Task: estimate the SevenNet-l3i5 (machine-learned potential) result for rhombohedral PtAuIn4 in R-3m.
Answer: lowest zone-center optical phonon frequency (negative if imaginary) 37.77 cm⁻¹

Q: What does LAK give for tetragonal Al5P4As in I-4m2?
A: The E_f is -0.72 eV atom⁻¹.

Task: estimate the HSE06@PBE result for zinc aluminate spinel (+2.4% biaxial strain in the (001) plane, other dimensions held).
Answer: computed direct band gap 5.569 eV

Q: What does r²SCAN give for cubic ZrVF6 in Fm-3m?
A: The E_f is -3.69 eV atom⁻¹.